crystal	symmetry	system	method	remark	result
CsCl-type NiAl	-	at 300 kelvin	DFT-r2SCAN	-	cubic forces at classical thermal displacements percent of harmonic 17; four phonon percent of heat carrying phonons scattering 11; tunnelling percent of conductivity 1
SrZn3(CO3)4	R32	-	DFT-r2SCAN	has imaginary modes	electronic permittivity 3.01; refractive index 1.74; birefringence 0.196; reflectance below the gap 0.072; electronic polarisability 20.2 Å³ per formula unit; highest polar longitudinal frequency 1603 cm-1